Calculated properties

DFT-HSE06 gives Sr4ZrN4 in P-1 a calculated band gap Eg of 1.76 eV.
DFT-HSE06 predicts that NaAg2MnCl6 in P1, #1 has a calculated band gap Eg of 0.22 eV.
DFT-HSE06 predicts that BiAm3O3 in C2/m, #12 has a calculated band gap Eg of 0.00 eV.
DFT-HSE06 gives cyclooctasulfur monoxide in Pca21, #29 a calculated band gap Eg of 3.19 eV.